First-principles data

At the r²SCAN level, a 2D form of hexagonal niobium diselenide (NbSe2) (space group P63/mmc) (1L) (remark: doubtful: it includes the strain energy of another functional's geometry) shows an energy of formation of -1.0 eV per atom.
At the GGA-PBEsol level, rhombohedral CdHgZn3S5 (space group R3m) shows an energy of formation of -0.6 eV per atom.